Simulation summary

1. AgAuLaSr (Amm2, no. 38): r²SCAN intraband plasma frequency 3.70 eV, Fermi velocity v$_F$ (rms) 4.56 ×10⁵ m/s, figure of merit ρ$_{0λ}$ 17.3 ×10⁻¹⁶ Ω m², minimum plasma frequency 2.80 eV, largest intraband plasma frequency 4.44 eV, ρλ product along the best axis 12.2 ×10⁻¹⁶ Ω m²
2. NiRhO4 (I41md): r²SCAN+U n(Ni 3d) per atom summed over filled states 8.0, normalized first moment of the occupied Ni 3d projected density of states about E$_F$ -3.64 eV, n(Rh 4d) per atom summed over filled states 6.7, normalized first moment of the occupied Rh 4d projected density of states about E$_F$ -4.10 eV, n(O 2p) per atom summed over filled states 4.8, normalized first moment of the occupied O 2p projected density of states about E$_F$ -3.79 eV
3. CaS$_2$Sn (P2$_1$/c, no. 14): r²SCAN shortest Sn–S bond length 2.63 Å, shortest Ca–S bond length 2.88 Å
4. La$_2$MgSb$_4$ (P$\bar{4}$m2, no. 115): r²SCAN+rVV10 5d-projected local density of states at the Fermi level per eV per lanthanum atom 0.16, 4f-projected local density of states at the Fermi level per eV per lanthanum atom 0.044, 5s-projected local density of states at the Fermi level per eV per antimony atom 0.016, 5p-projected local density of states at the Fermi level per eV per antimony atom 0.26